Calculated properties

PBEsol predicts that a neutral Cu interstitial in LaAuS2 in Pbcm, no. 57 (32-atom supercell) (remark: doubtful) has a net μ_spin per cell of 0.376 μB and a maximum local spin moment of 0.020 μB.
HSE03 gives a Sb substitutional on Sn in SrIrZnSn in R3m, no. 160 (1 in every 8 substituted) a DOS near E_F (about ±0.4 eV) of 0.330 states/eV per atom.
r2SCAN gives the (10-10) Ba2CuZn surface in P6_3/mmc, no. 194 (slab thickness = 11.5 Å) a work function φ of 2.56 eV.
PET-OMat-S (machine-learned potential) predicts that the (110) Au2AgAl surface in P4/mmm, no. 123 (slab thickness = 4.4 Å) has an E_surf of 0.79 J/m2.
r2SCAN predicts that CaLa3Rh4Sn8 in Cm has a DOS near E_F (about ±0.4 eV) of 0.401 states/eV per atom and an E_mix (ref. CaRhSn2 and LaRhSn2, both Cmcm) of 0.486 meV per atom.
LDA predicts that a neutral As-site vacancy (site 1 of 4) in In6AlAs4Sb3 in R3m, no. 160 (42-atom supercell) has a calculated occupied-unoccupied gap of 0.000 eV.
PBEsol predicts that the (100) ordered Zr0.5Ti0.5O2 surface in P-42_1m, no. 113 (slab thickness = 4.7 Å) has an E_surf of 0.92 J/m2.
PBEsol gives the (100) RuRh8 surface in I4/mmm, no. 139 (slab thickness = 16.0 Å) a DOS near E_F (about ±0.2 eV) of 1.302 states/eV per atom.
MS-B86bl gives a 2D sheet of Ag2TcBr6 in R-3, no. 148 (2 ML) a DOS near E_F (about ±0.2 eV) of 1.115 states/eV per atom.
PBEsol predicts that Pd4Ni4Ge5Si3 in Pm has a DOS near E_F (about ±0.4 eV) of 0.306 states/eV per atom.
r2SCAN+D3(BJ) gives a neutral Os-site vacancy in Sr2TiOsO6 in Fm-3m, no. 225 (40-atom supercell) a DOS near E_F (about ±0.4 eV) of 0.456 states/eV per atom.
GAM gives the (001) LiBaGaP2 surface in C2/m, no. 12 (slab thickness = 8.3 Å) (remark: doubtful: it includes the strain energy of another functional's geometry) an E_surf of 0.43 J/m2.
HSE06 gives the (110) V2AuS4 surface in Imm2, no. 44 (slab thickness = 15.3 Å) a calculated energy gap of 0.00 eV.
r2SCAN predicts that a neutral Ba vacancy (site 2 of 2) in Ba2LaYSe4 in P2/m (32-atom cell, from the pure elements) has a formation enthalpy of 1.89 eV.
HSE06 predicts that the (010) In2Al3P3As2 surface in Imm2, no. 44 (slab thickness = 8.1 Å) has a calculated E_g^dir of 2.054 eV.
HSE06 gives the (110) surface of NbReS2Te2 in Imm2 (15.3 Å film) a work function φ of 4.81 eV.
HISS gives a sheet of InAlCl6 in C2 (4 layers) a VBM depth below vacuum of 9.50 eV.
r2SCAN predicts that a neutral Al antisite on the Na site in NaAlSe2 in I-42d, no. 122 (32-atom supercell) has a calculated widest band gap in the vicinity of the Fermi level of 1.325 eV and a calculated occupied-unoccupied gap of 1.325 eV.
PET-OMat-S (machine-learned potential) gives the (110) Ir3Ni surface in Pmmm, no. 47 (slab thickness = 6.5 Å) an E_surf of 2.15 J/m2.
BEEF-vdW gives Fe substituting for Ni in ZrNiBi in F-43m (1 in 8) a substitution energy E_sub of -0.18 eV.
PBEsol+SOC predicts that the (100) BaYb2NiO5 surface in Immm, no. 71 (slab thickness = 3.7 Å) (remark: 4f levels left out) has a VBM depth below vacuum of 3.71 eV.
r2SCAN+SOC predicts that Hf3Zn3N in Fd-3m (remark: doubtful: it includes the strain energy of another functional's geometry) has an enthalpy of formation of -0.79 eV/atom.
r2SCAN gives a neutral Re antisite on the Zr site in a sheet of ZrReS4 (36-atom supercell) a calculated occupied-unoccupied gap of 0.000 eV.
r2SCAN+SOC gives a neutral In-site vacancy (next to 4 In, 7 Mg and 1 Zn) in ordered Mg0.8Zn0.2In in P-1, no. 2 (relative to the pure elements, supercell of 30 atoms) (remark: doubtful: it includes the strain energy of another functional's geometry) a formation enthalpy of 0.67 eV.
PBEsol predicts that a neutral Sc antisite on the In site (site 1 of 2) in ScIn2AlN4 in P2/m, no. 10 (relative to the pure elements, supercell of 32 atoms) has a formation enthalpy of -4.48 eV.
r2SCAN+D3(BJ)-ATM+SOC gives a Sb substitutional on Nb (site 1 of 3) in ordered NbS0.5Se1.5 in P-6m2, no. 187 (1 in every 12 substituted) a DOS near E_F (about ±0.4 eV) of 0.644 states/eV per atom.
PBEsol+D3(BJ) predicts that the (001) MgLa2 surface in Cmcm, no. 63 (slab thickness = 11.4 Å) has a calculated energy gap of 0.00 eV.
HSE06+D3 gives a 2D sheet of AsS2 in C2, no. 5 (number of layers: 1) a VBM depth below vacuum of 6.32 eV.
r2SCAN predicts that a vanadium substitutional on Pd (11-fold site) in Pd2Ge in P31m, no. 157 (1 in every 18 substituted) has a DOS near E_F (about ±0.4 eV) of 0.285 states/eV per atom, a spin polarization P close to the Fermi level of 13.27 %, a net μ_spin per cell of 3.258 μB and a maximum local spin moment of 2.608 μB.
r2SCAN predicts that a neutral Co self-interstitial in HgCoC4N4S4 in C2, no. 5 (28-atom supercell) has a displacement d_max of the most displaced host atom of 0.691 Å.
AM05 gives CrCo2 in Cmcm, no. 63 a DOS near E_F (about ±0.2 eV) of 1.114 states/eV per atom.
LDA predicts that Rh6Sn6SbS5 in P1, no. 1 (pair in the far arrangement) (remark: doubtful: it includes the strain energy of another functional's geometry) has an energy of the pair relative to the two isolated defects of -0.159 eV.